H–Si–O–Si–SH dimers by DFT-PBE -> strain and steric energy penalty 0.12 eV per dimer, ionization energy 4.93 eV
H2N–Si–NH–Si(O)–H dimers by DFT-PBE -> strain and steric energy penalty 0.70 eV per dimer